Simulation summary

When CaP3O9 in C2221, orthorhombic is calculated with DFT-r2SCAN, the mean Bader charge (Ca) is 1.72 e, the mean Bader charge (P) is 3.89 e and the mean Bader charge (O) is -1.49 e.
When Sr2MnSnCl8 in P2/m is calculated with r2SCAN+U+rVV10, the electron mass (along b) is 0.76 m_e, the electron mass (at 3° from c) is 1.6 m_e and the electron mass (at 3° from the normal to the bc plane) is 14 m_e.
We ran r2SCAN+rVV10 shifted to the HSE06 gap on CHCuN7 in P212121, orthorhombic and found that its refractive index at long wavelengths is 1.88, its electronic permittivity is 3.54, its refractive index at 589 nm is 1.96, its birefringence at long wavelengths is 0.422, its birefringence at 589 nm is 0.497 and its Abbe number is 12.
When CsKHg2Sb2 in P-3m1 is calculated with r2SCAN+rVV10, the sunlight absorbed by an opaque piece is 64 %, the daylight through a 10 nm film is 32 %, the width of hyperbolic range is 0.00 eV and the mean interband ε2 from 800 to 2500 nm is 7.8.
We ran r2SCAN+U on Co3Mn2Cr3O16 in Cm and found that its hole mass (along a) is 1.4 m_e, its hole mass (along b) is 3.1 m_e and its hole mass (along c) is 50 m_e.
We ran DFT-r2SCAN on Mn2LaAs2 in I4/mmm, tetragonal and found that its energy of formation is -0.94 eV/atom.
We ran DFT-r2SCAN on TiNb2Ir9 in P4/mmm and found that its resistivity times mean free path along worst axis is 13.1 ×10⁻¹⁶ Ω m².
We ran DFT-r2SCAN on BiTi in P63/mmc, hexagonal and found that its permittivity at 633 nm (ε1) is 8.8 and its permittivity at 633 nm (ε2) is 18.
We ran r2SCAN+U on Ni3Cr2SbP6O24 in R3, rhombohedral and found that its nearest neighbours (P–O) is 1.48 Å, its nearest neighbours (Sb–O) is 1.92 Å, its nearest neighbours (Ni–O) is 1.94 Å and its nearest neighbours (Cr–O) is 1.99 Å.
When ZnCoCa2N in P4/mmm, tetragonal is calculated with DFT-r2SCAN, the nearest neighbours (Co–N) is 1.78 Å, the nearest neighbours (Ca–N) is 2.51 Å and the nearest neighbours (Ca–Zn) is 3.08 Å.
When Al2AgMgSr in Imm2, orthorhombic is calculated with DFT-r2SCAN, the reflectance (450 nm) is 58 %, the reflectance (550 nm) is 62 %, the reflectance (633 nm) is 59 % and the reflectance (650 nm) is 57 %.
We ran DFT-r2SCAN on NbNi2Pd3 in Cmmm and found that its permittivity at 633 nm (ε1) is 3.0 and its permittivity at 633 nm (ε2) is 32.
When ScMnCoC2 in I-4m2 is calculated with DFT-r2SCAN, the field gradient Vzz (Sc) is -2.58 ×10²¹ V/m², the field gradient's asymmetry (Sc) is 0.00, the quadrupole coupling size (Sc) is 13.7 MHz, the highest NQR line (Sc) is 2.94 MHz, the field gradient Vzz (Mn) is 4.90 ×10²¹ V/m² and the field gradient's asymmetry (Mn) is 0.00.
We ran r2SCAN+rVV10 on SrK4Br6 in R-3c, rhombohedral and found that its nearest neighbours (Sr–Br) is 2.98 Å and its nearest neighbours (K–Br) is 3.27 Å.
We ran DFT-HSE06 on Na2PbO2 in Pbcn and found that its calculated band gap is 3.35 eV.
When MgAg2Cs2Br6 in R-3m, rhombohedral is calculated with r2SCAN+rVV10, the nearest neighbours (Ag–Br) is 2.57 Å, the nearest neighbours (Mg–Br) is 2.66 Å and the nearest neighbours (Cs–Ag) is 3.61 Å.
When Co2La8S in C2/m, monoclinic is calculated with DFT-r2SCAN, the volume is 30.9 Å³/atom.
When TiVW2 in Immm is calculated with DFT-r2SCAN, the electrons per atom (filled shells, Ti 3d) is 2.9, the band centre from the Fermi level (filled shells, Ti 3d) is -1.66 eV, the electrons per atom (filled shells, V 3d) is 3.9, the band centre from the Fermi level (filled shells, V 3d) is -1.51 eV, the electrons per atom (filled shells, W 5d) is 5.1 and the band centre from the Fermi level (filled shells, W 5d) is -2.34 eV.
We ran DFT-r2SCAN on Ni3Y2B6 in Cmmm, orthorhombic and found that its states at the Fermi level per eV per atom of its element (Y 4d) is 0.43, its states at the Fermi level per eV per atom of its element (Ni 3d) is 0.48 and its states at the Fermi level per eV per atom of its element (B 2p) is 0.17.
When YRu2AlC in Cmcm is calculated with DFT-r2SCAN, the states at the Fermi level per eV per atom of its element (Y 4d) is 0.66, the states at the Fermi level per eV per atom of its element (Ru 4d) is 1.22, the states at the Fermi level per eV per atom of its element (Al 3p) is 0.41 and the states at the Fermi level per eV per atom of its element (C 2p) is 0.25.
We ran DFT-r2SCAN on ordered Rb0.25K0.25Na0.5Li3SiO4 in I4/m, tetragonal and found that its field gradient Vzz (Si) is 1.07 ×10²¹ V/m² and its field gradient's asymmetry (Si) is 0.10.
We ran DFT-r2SCAN on V2Ni8As in C2/m and found that its field gradient Vzz (V) is 1.50 ×10²¹ V/m², its field gradient's asymmetry (V) is 0.19, its quadrupole coupling size (V) is 1.89 MHz, its highest NQR line (V) is 0.403 MHz, its field gradient Vzz (As) is 4.31 ×10²¹ V/m² and its field gradient's asymmetry (As) is 0.03.
We ran r2SCAN+rVV10 on rubidium magnesium chloride in P63/mmc, hexagonal and found that its gap slope with pressure is 171 meV/GPa, its calculated gap slope with log volume is -4.94 eV, its calculated least direct gap slope with log volume is -4.94 eV and its hydrostatic bulk modulus is 28.9 GPa.
When Ti3LiCl8 in Cm, monoclinic is calculated with r2SCAN+U+rVV10, the hole density of states mass is 10 m_e, the effective density of valence states at 300 K is 8.2e+20 per cm³ and the distance to the next valence band of its spin is 0.02 eV.
When ZnSrNaF6 in P312, trigonal is calculated with DFT-r2SCAN, the magnetisation is 0.088 T and the spin polarisation at Fermi level is -100 %.
We ran DFT-r2SCAN on FeMo3Nb4 in Pmmm, orthorhombic and found that its elastic constant (C44) is 116 GPa, its elastic constant (C55) is 55.8 GPa and its elastic constant (C66) is 61.9 GPa.
When VLa2N3 in C2/c, monoclinic is calculated with DFT-r2SCAN, the mean Bader charge (La) is 1.71 e, the mean Bader charge (V) is 1.55 e and the mean Bader charge (N) is -1.66 e.
We ran DFT-r2SCAN on AgCa2Ba in P4/mmm, tetragonal and found that its volume is 37.9 Å³/atom.
When CdH2SCl2 in Cmc21, orthorhombic is calculated with r2SCAN+rVV10 shifted to the HSE06 gap, the refractive index at long wavelengths is 1.85, the electronic permittivity is 3.41, the refractive index at 589 nm is 1.88, the birefringence at long wavelengths is 0.069, the birefringence at 589 nm is 0.073 and the Abbe number is 33.
We ran DFT-r2SCAN on Han purple (BaCuSi2O6) in I4/mmm, tetragonal and found that its mean Bader charge (Ba) is 1.70 e, its mean Bader charge (Cu) is 1.17 e, its mean Bader charge (Si) is 3.33 e and its mean Bader charge (O) is -1.59 e.
When MoW2Se4S2 in P3m1, trigonal is calculated with r2SCAN shifted to the HSE06 gap with spin–orbit coupling, the calculated onset above band gap is 0.78 eV, the onset of direct absorption at 10 per μm is 2.17 eV, the direct absorption at 589 nm is 8.1 per μm and the efficiency of an ideal solar cell 0.5 μm thick by direct absorption is 13.1 %.
We ran r2SCAN+U on Li2CdNiF6 in R3 and found that its electrons per atom (filled shells, Cd 4d) is 9.9, its band centre from the valence band top (filled shells, Cd 4d) is -5.50 eV, its electrons per atom (filled shells, Ni 3d) is 8.1, its band centre from the valence band top (filled shells, Ni 3d) is -1.40 eV, its electrons per atom (filled shells, F 2p) is 5.8 and its band centre from the valence band top (filled shells, F 2p) is -2.62 eV.